Simulation summary

Formula; Space group; Case; Functional; Remark; Result
Hf2ON2; P1, #1; hafnium self-interstitial (Hf(i)); r2SCAN with HSE06 band edges; further charges may be stable; emission FWHM at 300 K for hole capture in charge state +3 0.48 eV
(130)-oriented BaCoOS surface; Cmcm, #63; terminated by Co over Ba; r2SCAN; -; atom-projected moment m of the Co atoms closest to the surface 2.10 μ_B
(100)-oriented SmMg2H7 surface; P41212, #92; terminated by H (out of MgH2) over MgH (out of MgH2), 2 H, H, H, Sm2Mg2H2, H, H, 2 H, MgH2, MgH2 and 2 H; r2SCAN; -; surface relaxation Δz of the outer H atoms (relative to the slab center, outward positive) -0.05 Å
alpha-quartz silica; P3221, #154; defect pair of zirconium incorporated on the silicon sublattice and hafnium incorporated on the silicon sublattice (Zr(Si)–Hf(Si)); HSE06; -; "charge-state transition level (+1/0) referenced to the VBM 0.67 eV; donor ionization energy (+1/0) 7.11 eV; acceptor ionization energy (0/-1) 7.01 eV; charge-state transition level (0/-1) under the CBM 0.77 eV"
zincochromite (zinc chromite); -; (311) facet, terminated by half a plane of Cr over 3 O, from the bulk band edges; HSE06; -; E_vac − E_CBM 2.18 eV
Cd(NH3)2B6O10N2H6; Fdd2; (110) surface, ending in H (out of NH4B2O2) over half a plane of O, B, NH3B2O2 (out of NH4B2O2) and H2O2, from the bulk band edges; r2SCAN+rVV10; -; E_vac − E_CBM 2.17 eV
GeAsSe; Pnna, #52; antimony incorporated on the selenium sublattice (Sb(Se)), growth conditions giving the lowest defect formation energy; r2SCAN+rVV10 with HSE06 band edges; -; formation energy for E_F in the middle of the band gap 1.05 eV
ZnMnCrS4; Imma; (001) surface, ending in Cr2S4 over Zn; r2SCAN; -; work function φ 5.49 eV
ammonium beryllium phosphate (NH4BePO4); Pna21, #33; (100) facet, terminated by half a plane of H over half a plane of N2H4O2, half a plane of H and Be, from the bulk band edges; HSE06; -; E_vac − E_CBM -0.33 eV
(001)-oriented Zr3SiO8 surface; I-42m, #121; terminated by 2 O over 2 Zr, from the bulk band edges; r2SCAN; -; ionization potential 7.96 eV
t-zirconia; -; vacancy on the oxygen sublattice (V(O)), growth conditions giving the lowest defect formation energy; r2SCAN with HSE06 band edges; further charges may be stable; formation energy for E_F in the middle of the band gap -2.44 eV
WSe1.767Te0.233; P63/mmc, #194; chemically disordered alloy; HSE06; -; "calculated band gap with SOC 1.42 eV; calculated direct band gap 1.86 eV; calculated bowing parameter b of the energy gap -0.06 eV"
Cu2CdSnTe4; I-42m; Cu on Cd's site; DD-RSH-CAM; -; "acceptor ionization energy (0/-1) 0.04 eV; charge-state transition level (0/-1) under the CBM 0.82 eV"
MgCdSi2As4; I-4, #82; vacancy on the arsenic sublattice (V(As)); r2SCAN with HSE06 band edges; -; "number of unpaired electrons in the +3 charge state 0.00; number of unpaired electrons in the +2 charge state 1; number of unpaired electrons in the +1 charge state 0.00; number of unpaired electrons in the 0 charge state 1; number of unpaired electrons in the -1 charge state 0.00; number of unpaired electrons in the -2 charge state 1"
Ti5SeTe3; I4/m, #87; chemically disordered alloy; r2SCAN; -; "mixing energy 13.0 meV/atom; enthalpic interaction parameter 0.156 eV per shared site; theoretical density 5.81 g/cm^3; excess volume over the linear Vegard interpolation between end members 1.6 %"
GdFeO3-type BiRhO3; -; Bi_Rh + Rh_Bi antisite pair, charge: 0; r2SCAN; -; total energy change on exchanging the positions of two nearby atoms 2.49 eV
(100)-oriented Sr2CuF6 surface; Cmce, #64; terminated by half a plane of Cu over 2 F; r2SCAN; -; atom-projected moment m of the Cu atoms closest to the surface 0.73 μ_B
MgZn7O8; Cm, #8; oxygen self-interstitial (O(i)); HSE06; -; "charge-state transition level (+1/0) referenced to the VBM 0.52 eV; donor ionization energy (+1/0) 2.30 eV; charge-state transition level (0/-2) referenced to the VBM 2.73 eV; charge-state transition level (0/-2) under the CBM 0.09 eV"
Ca3Ni4Ga4; I-43m, #217; neutral vacancy on the nickel sublattice (V(Ni)), nickel-rich environment; r2SCAN; ends as Ga on Ni's site beside a vacancy of Ga; defect formation energy 1.52 eV
Hg2(H4TeO6)(H6TeO6)·2H2O; P-1; -; r2SCAN+rVV10; -; "E above hull 19 meV/atom; crystal binding energy relative to isolated atoms 3.46 eV/atom; theoretical density 4.53 g/cm^3; formation energy with SOC -0.985 eV/atom"
(10-11)-oriented Gd3YO6 surface; R-3, #148; terminated by half a plane of Gd over O and O, from the bulk band edges; r2SCAN; -; E_vac − E_CBM 0.82 eV
eta-W3Fe3N; -; gallium dissolved at low concentration; r2SCAN; it replaces Fe; "enthalpy of solution at saturation -0.14 eV; volume difference relative to the pure host 2.0 Å³ per solute atom"
YPdGa; Pnma, #62; neutral vacancy on the gallium sublattice (V(Ga)), gallium-rich environment; r2SCAN; -; defect formation energy 2.09 eV
Ir0.133Ga0.867As; F-43m, #216; chemically disordered alloy; r2SCAN; -; "mixing energy 64.6 meV/atom; enthalpic interaction parameter 1.118 eV per shared site; net spin magnetic moment per atom 0.00 μ_B/atom; theoretical density 5.93 g/cm^3; excess volume over the linear Vegard interpolation between end members 0.5 %"